Calculated properties

triclinic TaV3O10 in P1
functional: r2SCAN
energy of mixing from Ta2O5 and V2O5 in the C2/c structure: 7.769 meV/atom